First-principles data

Si segregant at the Ta-terminated Mo(110)/WC-type TaN(0001) coincidence interface, one solute atom per 1.05 nm², matched at 15:14 surface cells, rotated by 0.4°, TaN strained by 1.4% and -0.7% / RPBE (remark: not checked against measurements; an idealized interface, with no sites tried inside the TaN) / minimum segregation energy over all sites, relative to a substitutional site in bulk Mo (negative if bound): -0.35 eV
S at the Σ13 symmetric tilt grain boundary of bcc Mo with boundary plane (510) and tilt axis [001], substituting on the most compressed Mo site, one solute atom per 0.76 nm² / r²SCAN (remark: this method missed its lab check) / segregation energy relative to a substitutional site in bulk Mo (negative = favorable segregation): -1.37 eV
Sn at the Mo(110)/TiN(001) coincidence interface, one solute atom per 0.84 nm², matched at 12:10 surface cells, rotated by 26.2°, TiN strained by -1.9% and -4.1% / r²SCAN (remark: not checked against measurements; an idealized interface, with no sites tried inside the TiN) / minimum segregation energy over all sites, relative to a substitutional site in bulk Mo (negative if bound): -0.57 eV
Re segregant at the coincidence interface between Mo(110) and β-Si₃N₄(0001), substituting for Mo 1.0 Å from the interface plane, one solute atom per 1.05 nm², matched at 15:2 surface cells, rotated by 19.5°, Si3N4 strained by 3.6% and 1.5% / r²SCAN (remark: not checked against measurements; an idealized interface, with no sites tried inside the Si3N4) / segregation energy relative to a substitutional site in bulk Mo (negative = favorable segregation): -0.12 eV
W-segregated Mo(110)/3C-SiC(111) coincidence interface, Si-terminated, substituting on the most open Mo site, one solute atom per 0.84 nm², matched at 6:5 surface cells, rotated by 19.5°, SiC strained by 2.3% and 0.2% / r²SCAN (remark: not checked against measurements; an idealized interface, with no sites tried inside the SiC) / segregation energy relative to a substitutional site in bulk Mo (negative = favorable segregation): 0.34 eV
interfacial W at coincident Mo(110)/Ti(0001), one solute atom per 1.05 nm², matched at 15:14 surface cells, rotated by 0.4°, Ti strained by 1.4% and -0.6% / RPBE (remark: not checked against measurements; an idealized interface, with no sites tried inside the Ti; the partner has distorted; a lower, rearranged form isn't counted) / minimum segregation energy over all sites, relative to a substitutional site in bulk Mo (negative if bound): -0.30 eV
P at the Mo/SiO₂ coincidence phase boundary, (110) plane of Mo against the O-terminated (0001) plane of α-quartz SiO₂, substituting for Mo 0.9 Å from the interface plane, one solute atom per 1.19 nm², matched at 17:6 surface cells, rotated by 4.7°, SiO2 strained by -0.9% and -4.3% / r²SCAN (remark: not checked against measurements; an idealized interface, with no sites tried inside the SiO2; the partner has distorted) / segregation energy relative to a substitutional site in bulk Mo (negative = favorable segregation): -1.21 eV
interfacial Nb at coincident Mo(110)/Ru(0001), one solute atom per 1.05 nm², matched at 15:16 surface cells, rotated by 24.7°, Ru strained by 3% and 0.9% / r²SCAN (remark: not checked against measurements; an idealized interface, with no sites tried inside the Ru) / minimum segregation energy over all sites, relative to a substitutional site in bulk Mo (negative if bound): -0.15 eV